pristine Ir(111), surface Ir atom (bonded to H and 9 Ir, and to Si of the adsorbate; 0.2 Å above the adsorbate-free surface's top heavy atom) beside reacted SiH2I2 (split into SiH (on Ir), H (on Ir) and 2 × I (on Ir)), coverage = 0.98/nm2 | r²SCAN ΔSCF on r²SCAN+rVV10 geometries (remark: its lab check passed, but had no case like this; other products may be lower) | Ir 4f7/2 core-electron binding energy (CEBE) from E_F on a scale anchored to one measured line 60.76 eV | E_B(Ir 4f7/2) − E_B(substrate Ir 4f7/2) -0.05 eV | initial-state contribution to the Ir 4f7/2 core-level shift relative to the substrate peak -0.30 eV | relaxation contribution to the Ir 4f7/2 chemical shift with respect to the substrate peak 0.25 eV